[PBEsol] SiO₂(101) (α-cristobalite, 4.9 single silanols/nm²), band of the C-C stretch of CH bonded to two C and Ru (mixed with the bend of CH bonded to two C and Ru; the higher in wavenumber of 2 such; 2 modes per cell) at the reacting site after the step O-H* + RuCpEt(CO)2 → O-Ru(C5H5)(CO)2* + C2H6, slab model with a cell area of 1.6 nm² (remark: the product may have lower forms): d_avg of the bonds involved in the stretching mode = 1.431 Å